DFT results

r2SCAN meta-GGA predicts that BaCa2Rh in Cmcm has a N_5d(EF) of Ba in states/(eV·Ba atom) of 0.80, a N_3d(EF) of Ca in states/(eV·Ca atom) of 0.33 and a N_4d(EF) of Rh in states/(eV·Rh atom) of 0.25.

r2SCAN meta-GGA predicts that CaCuSi in Imm2 has a N_3d(EF) of Ca in states/(eV·Ca atom) of 0.26, a N_3d(EF) of Cu in states/(eV·Cu atom) of 0.12 and a N_3p(EF) of Si in states/(eV·Si atom) of 0.49.

r²SCAN+rVV10 gives La6Sb2Te3Se in C2/m a N_5d(EF) of La in states/(eV·La atom) of 0.66, a N_4f(EF) of La in states/(eV·La atom) of 0.14, a N_5s(EF) of Sb in states/(eV·Sb atom) of 0.003, a N_5p(EF) of Sb in states/(eV·Sb atom) of 0.070, a N_5s(EF) of Te in states/(eV·Te atom) of 0.003 and a N_5p(EF) of Te in states/(eV·Te atom) of 0.063.

r2SCAN meta-GGA predicts that Sc4CNS2 in P2/m has a N_3d(EF) of Sc in states/(eV·Sc atom) of 0.42, a N_2p(EF) of C in states/(eV·C atom) of 0.053, a N_2p(EF) of N in states/(eV·N atom) of 0.034 and a N_3p(EF) of S in states/(eV·S atom) of 0.047.

r2SCAN meta-GGA predicts that LaPdCuGa2 in P4/nmm has a N_5d(EF) of La in states/(eV·La atom) of 1.06, a N_4f(EF) of La in states/(eV·La atom) of 0.099, a N_4d(EF) of Pd in states/(eV·Pd atom) of 0.24, a N_3d(EF) of Cu in states/(eV·Cu atom) of 0.16, a N_4s(EF) of Ga in states/(eV·Ga atom) of 0.049 and a N_4p(EF) of Ga in states/(eV·Ga atom) of 0.71.

r2SCAN meta-GGA predicts that CaAu2Ga in R-3m has a N_3d(EF) of Ca in states/(eV·Ca atom) of 0.26, a N_5d(EF) of Au in states/(eV·Au atom) of 0.077, a N_4s(EF) of Ga in states/(eV·Ga atom) of 0.071 and a N_4p(EF) of Ga in states/(eV·Ga atom) of 0.66.

r2SCAN meta-GGA predicts that Ta2Mn3Fe in P63/mmc has a N_5d(EF) of Ta in states/(eV·Ta atom) of 0.59, a N_3d(EF) of Mn in states/(eV·Mn atom) of 0.64 and a N_3d(EF) of Fe in states/(eV·Fe atom) of 0.74.

r²SCAN+rVV10 predicts that Sr6Bi2ON in Fm-3m has a N_4d(EF) of Sr in states/(eV·Sr atom) of 0.30, a N_6s(EF) of Bi in states/(eV·Bi atom) of 0.043, a N_6p(EF) of Bi in states/(eV·Bi atom) of 0.044, a N_2p(EF) of O in states/(eV·O atom) of 0.005 and a N_2p(EF) of N in states/(eV·N atom) of 0.006.

r2SCAN meta-GGA gives LuPd2Ge in Pnma a N_5d(EF) of Lu in states/(eV·Lu atom) of 0.33, a N_4f(EF) of Lu in states/(eV·Lu atom) of 0.001, a N_4d(EF) of Pd in states/(eV·Pd atom) of 0.14, a N_4s(EF) of Ge in states/(eV·Ge atom) of 0.016 and a N_4p(EF) of Ge in states/(eV·Ge atom) of 0.31.

r2SCAN meta-GGA gives MnAu in P4/mmm a N_3d(EF) of Mn in states/(eV·Mn atom) of 0.27 and a N_5d(EF) of Au in states/(eV·Au atom) of 0.059.

r2SCAN meta-GGA gives SrPdCuSb2 in P4/nmm a N_4d(EF) of Sr in states/(eV·Sr atom) of 0.21, a N_4d(EF) of Pd in states/(eV·Pd atom) of 0.28, a N_3d(EF) of Cu in states/(eV·Cu atom) of 0.14, a N_5s(EF) of Sb in states/(eV·Sb atom) of 0.033 and a N_5p(EF) of Sb in states/(eV·Sb atom) of 0.45.

r2SCAN meta-GGA gives Sc5SiS4 in I4/m a N_3d(EF) of Sc in states/(eV·Sc atom) of 0.68, a N_3p(EF) of Si in states/(eV·Si atom) of 0.11 and a N_3p(EF) of S in states/(eV·S atom) of 0.057.